Calculated properties

ordered Mg0.5Cd0.5Te in #122 by r2SCAN+rVV10 -> volume 34.0 Å3/atom
Al2AsP in I-42d by HSE06+D3 -> volume 20.9 Å3/atom